Computed values

According to r2SCAN on r2SCAN+rVV10 geometries, a surface Cu atom (bonded to 9 Cu, and to Al of the adsorbate; 0.1 Å below the adsorbate-free surface's top heavy atom) beside intact adsorbed AlMeCl2 on bare Cu(111) (coverage 1.14 per nm²) has a Bader charge on Cu in the ground state of -0.41 e and a QTAIM charge of Cu in the presence of the core hole, including the hole's charge of 0.06 e.